First-principles data

With DFT (r2SCAN), we obtain for Ga4Ge4Sr3 (C2/m, monoclinic) a ρλ along the worst axis of 52.1 ×10⁻¹⁶ Ω m². With DFT (r2SCAN), we obtain for CaFeSi2 (P21/m, monoclinic) a C44 of 81.8 GPa, a C55 of 41.7 GPa, a C66 of 71.6 GPa, a C15 of -4.9 GPa, a C25 of 9.5 GPa and a C35 of -11.3 GPa. Calculations on Ag5Al5Y2 (Pmmm, orthorhombic) with DFT (r2SCAN) yield an electronic DOS at the Fermi energy of 0.28 per eV per atom. With r2SCAN+rVV10 shifted to the HSE06 gap, we obtain for Br2Cs2F4Ru (Fmmm, orthorhombic) a calculated absorption onset energy minus bandgap of 1.28 eV, a photon energy at which the direct absorption coefficient reaches 10 μm⁻¹ of 3.42 eV, an optical absorption coefficient for vertical transitions at a wavelength of 589 nm of 0.00 per μm and a limiting efficiency of a 0.5-micrometre-thick solar cell based on the direct absorption spectrum of 1.5 %. With r2SCAN+U, we obtain for Mn2O6Sr (P-31m, trigonal) a ρλ along the worst axis of 60.9 ×10⁻¹⁶ Ω m² and a degree of spin polarization of the current of 100 %. Calculations on CKN5O3 (P2/c, monoclinic) with DFT (r2SCAN) yield an O 2p electron count per atom (filled states) of 4.4 and an occupied O 2p band center relative to the valence band maximum of -3.82 eV. Calculations on Al4Au3GeLa2 (P-4m2, tetragonal) with DFT (r2SCAN) yield a real part of the relative permittivity at 633 nm of 1.4 and an imaginary part of the dielectric constant at a wavelength of 633 nm of 18. Calculations on BiO8Sr6 (Fm-3m, cubic) with DFT (r2SCAN) yield an average QTAIM atomic volume of Sr of 17.5 Å³, an average QTAIM atomic volume of Bi of 15.6 Å³ and an average QTAIM atomic volume of O of 18.2 Å³. Calculations on hexagonal close-packed Y with DFT (r2SCAN) yield a saturation magnetisation μ_0M_s of 0.24 T and a spin polarisation at the Fermi level of -7 %. With DFT (r2SCAN), we obtain for BiMgO5Ti (P21/c, monoclinic) an average QTAIM atomic volume of Bi of 17.3 Å³, an average QTAIM atomic volume of Mg of 4.8 Å³, an average QTAIM atomic volume of Ti of 8.0 Å³ and an average QTAIM atomic volume of O of 16.1 Å³. Calculations on ClO4Tl (Pnma, orthorhombic) with DFT (r2SCAN) yield a rigidity modulus of 6.2 GPa, an elastic modulus (E) of 16.9 GPa, a Poisson's coefficient ν of 0.37, a density of 5.04 g cm⁻³, an incompressibility K of 20.8 GPa and an elastic anisotropy index Aᵁ of 1.5. Measurements on ClO4Tl (Pnma) find a density of 4.8 g/cm³ (orthorhombic) and a bulk modulus of 18 GPa. With DFT (r2SCAN), we obtain for Ba4RhAs (P21/c) a volume per atom of 45.3 Å³ per atom. With r2SCAN+U, we obtain for CoK2O4Pb (I-4, tetragonal) a Curie temperature (Tc) of 13 K, a mean-field ordering temperature of 16 K, a Curie–Weiss θ of 16 K, a width of the magnon spectrum of 5.7 meV, a spin-wave stiffness constant D of 15 meV Å² and an exchange stiffness constant of 0.13 pJ/m. Calculations on C9H6F3NOS (P21, monoclinic) with r2SCAN+rVV10 yield a VB1–VB2 splitting of 0.00 eV. Calculations on Al3CuLa (I4mm, tetragonal) with DFT (r2SCAN) yield an average QTAIM atomic volume of La of 22.7 Å³, an average QTAIM atomic volume of Cu of 25.6 Å³ and an average QTAIM atomic volume of Al of 16.6 Å³. Calculations on Cu5Si3Sr2 (Ibam, orthorhombic) with DFT (r2SCAN) yield a dNN(Cu–Si) of 2.39 angstrom and a dNN(Sr–Cu) of 3.06 angstrom.